Calculated properties

r2SCAN with HSE06 band edges run on BaSbO2Cl (Cmcm), V_Sb, at the chemical potential limit most favorable to the defect (remark: further charges may be stable) finished: E_f(q = -2, EF = E_VBM) = 7.15 eV, E_f(q = -3, EF = E_VBM) = 9.54 eV
r2SCAN with HSE06 band edges run on 15R-zinc sulphide (R3m), Cl_S, Wyckoff position 3a at (0, 0, 0.58), chemical potentials most favourable to the defect finished: E_f(q = +1, EF = E_VBM) = -1.39 eV, E_f(q = -1, EF = E_VBM) = 5.16 eV
r2SCAN+rVV10 with HSE06 band edges run on SiSeS (Cmmm), F_Se, at the chemical potential limit most favorable to the defect finished: E_f(q = +1, EF = E_VBM) = 0.50 eV, E_f(q = 0, EF = E_VBM) = 1.65 eV, E_f(q = -1, EF = E_VBM) = 3.80 eV
r2SCAN with HSE06 band edges run on double perovskite Sr2InNbO6 (P2_1/c), Sn_In, at the chemical potential limit most favorable to the defect finished: E_f(q = +1, EF = E_VBM) = -3.46 eV, E_f(q = 0, EF = E_VBM) = 1.01 eV, E_f(q = -1, EF = E_VBM) = 5.74 eV